Computed values

Q: What does DFT-HSE06 give for the Al-vacancy pair (AlGa–VGa) in Ga1 In1 O4 Zn1 [P2/m] (with its cations ordered, net spin 1 μB at charge 0 and 0 μB at charge -1) (remark: one charge is never the lowest (negative U))?
A: The generalized coordinate change ΔQ, charge states 0/-1 is 4.48 amu^½ Å and the largest shift in atomic position between the relaxed 0 and -1 charge states is 0.37 angstrom.

Q: What does DFT-r2SCAN give for a substitutional S impurity (SC) in cubic diamond (C) (net spin 0 μB at charge 0 and 1 μB at charge -1) (remark: one charge would lose its carrier to a band)?
A: The generalized coordinate change ΔQ, charge states 0/-1 is 0.55 amu^½ Å and the largest shift in atomic position between the relaxed 0 and -1 charge states is 0.07 angstrom.

Q: What does DFT-HSE06 give for Ni incorporated on the Ti sublattice (NiTi) in rutile TiO2 (net spin 0 μB at charge 0 and 1 μB at charge -1) (remark: the same atoms are lower as another defect; the spin is unsure; depends on the cell's size)?
A: The generalized coordinate change ΔQ, charge states 0/-1 is 2.99 amu^½ Å and the largest shift in atomic position between the relaxed 0 and -1 charge states is 0.16 angstrom.

Task: estimate the DFT-HSE06 result for Pt in an interstitial position (Pt_i) in α-Al2O3 (net spin 1 μB at charge -1 and 0 μB at charge -2, in a metastable form at charge -1) (remark: one charge is never the lowest (negative U)).
Answer: generalized coordinate change ΔQ, charge states -1/-2 5.66 amu^½ Å and largest shift in atomic position between the relaxed -1 and -2 charge states 0.76 angstrom

Task: estimate the HISS result for the Sc-F pair (Sc_Ga–F_i) in Ga1 N1 (net spin 0 μB at charge +1 and 1 μB at charge 0) (remark: the same atoms are lower as another defect; one charge is never the lowest (negative U)).
Answer: generalized coordinate change ΔQ, charge states +1/0 6.33 amu^½ Å and largest shift in atomic position between the relaxed +1 and 0 charge states 1.29 angstrom

Q: What does DFT-r2SCAN give for N in an interstitial position (N_i) in ordered Hf0.5Zr0.5O2 [Pc] (net spin 1 μB at charge -2 and 0 μB at charge -3) (remark: one charge is never the lowest (negative U); the same atoms are lower as another defect)?
A: The generalized coordinate change ΔQ, charge states -2/-3 is 3.40 amu^½ Å and the largest shift in atomic position between the relaxed -2 and -3 charge states is 0.17 angstrom.

Task: estimate the DFT-r2SCAN result for the Ge-N pair (Ge_Si–N_i) in Si (net spin 0 μB at charge +1 and 1 μB at charge 0).
Answer: generalized coordinate change ΔQ, charge states +1/0 2.20 amu^½ Å and largest shift in atomic position between the relaxed +1 and 0 charge states 0.39 angstrom

Q: What does HISS give for Ag incorporated on the Ga sublattice (AgGa) in Ga1 P1 (net spin 2 μB at charge 0 and 1 μB at charge -1) (remark: the spin is unsure)?
A: The generalized coordinate change ΔQ, charge states 0/-1 is 1.92 amu^½ Å and the largest shift in atomic position between the relaxed 0 and -1 charge states is 0.07 angstrom.

Task: estimate the DFT-HSE06 result for the Ca-H pair (Ca_Hf–H_i) in monoclinic HfO2 (net spin 1 μB at charge 0 and 0 μB at charge -1) (remark: one charge is never the lowest (negative U)).
Answer: generalized coordinate change ΔQ, charge states 0/-1 3.39 amu^½ Å and largest shift in atomic position between the relaxed 0 and -1 charge states 0.28 angstrom

Task: estimate the HISS result for C on Si's site next to a vacancy of O in alpha-quartz SiO2 [P3221] (net spin 1 μB at charge +1 and 0 μB at charge 0, in a metastable form at charge 0) (remark: one charge is never the lowest (negative U)).
Answer: generalized coordinate change ΔQ, charge states +1/0 11.01 amu^½ Å and largest shift in atomic position between the relaxed +1 and 0 charge states 1.15 angstrom

Task: estimate the DD-r²SCAN result for the Si vacancy (VSi) in O4 Si1 Zr1 [I41/amd] (net spin 0 μB at charge -2 and 1 μB at charge -3, in a metastable form at charge -2) (remark: one charge is never the lowest (negative U)).
Answer: generalized coordinate change ΔQ, charge states -2/-3 6.46 amu^½ Å and largest shift in atomic position between the relaxed -2 and -3 charge states 1.21 angstrom

Q: What does DD-r²SCAN give for Ni incorporated on the Hf sublattice (NiHf) in zircon-type HfSiO4 (net spin 3 μB at charge +1 and 2 μB at charge 0)?
A: The generalized coordinate change ΔQ, charge states +1/0 is 1.89 amu^½ Å and the largest shift in atomic position between the relaxed +1 and 0 charge states is 0.12 angstrom.

Q: What does DFT-HSE06 give for Si on As's site next to a vacancy of Ga in zinc-blende GaAs [F-43m] (net spin 1 μB at charge -1 and 0 μB at charge -2) (remark: one charge is never the lowest (negative U))?
A: The generalized coordinate change ΔQ, charge states -1/-2 is 2.39 amu^½ Å and the largest shift in atomic position between the relaxed -1 and -2 charge states is 0.10 angstrom.

Task: estimate the DD-r²SCAN result for the Ge-Hf pair (GeSi–HfSi) in β-Si3N4 (net spin 1 μB at charge -1 and 0 μB at charge -2, in a metastable form at charge -1) (remark: it has rearranged away from the named sites; one charge is never the lowest (negative U)).
Answer: generalized coordinate change ΔQ, charge states -1/-2 15.89 amu^½ Å and largest shift in atomic position between the relaxed -1 and -2 charge states 1.10 angstrom

Q: What does HISS give for P on C's site next to interstitial H in 4H-SiC [P63mc] (on the hexagonal site of C, net spin 0 μB at charge +2 and 1 μB at charge +1, in a metastable form at charge +2) (remark: one charge is never the lowest (negative U); the pair isn't bound at some charges)?
A: The generalized coordinate change ΔQ, charge states +2/+1 is 2.87 amu^½ Å and the largest shift in atomic position between the relaxed +2 and +1 charge states is 2.06 angstrom.

Task: estimate the DFT-r2SCAN result for Cu on Zn's site in zinc-blende ZnSe [F-43m] (net spin 1 μB at charge 0 and 0 μB at charge -1).
Answer: generalized coordinate change ΔQ, charge states 0/-1 1.84 amu^½ Å and largest shift in atomic position between the relaxed 0 and -1 charge states 0.07 angstrom